amorphous InGaZnO4 of low density (5.24 g/cm³), O atom (bonded to 1 In and 3 Zn; 2.90 Å from the defect) at an O vacancy holding one H (charge -1; as H on metal; the missing O was bonded to 1 In, 1 Ga and 1 Zn; nearest metals Ga at 1.7 Å, Zn at 1.9 Å, Zn at 2.9 Å, In at 3.2 Å and In at 3.6 Å); HSE06 on r2SCAN geometries (remark: such values missed their lab check; a learned potential made the glass; it may ionize in a larger cell; metals trap two of the electrons, and in HSE06 such forms are almost never as stable as charge +1); C_Q (e²qQ/h) of ¹⁷O 2.81 MHz
amorphous In-Ga-Zn oxide (In:Ga:Zn = 2:1:1), O atom (bonded to 2 In, 1 Ga and 1 Zn at 1.84 to 2.47 Å), defect-free, quenched sample 1; r2SCAN (remark: such values missed their lab check; a learned potential made the glass); C_Q (e²qQ/h) of ¹⁷O 3.88 MHz; η (EFG) 0.11